{"compound": "tetragonal Pt₂LuYLi₂Ge₂", "space_group": "#115", "method": "LDA (VWN)", "remark": "doubtful: it includes the strain energy of another functional's geometry", "mixing enthalpy with respect to F-43m LiLuPtGe and F-43m LiYPtGe [meV/atom]": 0.402}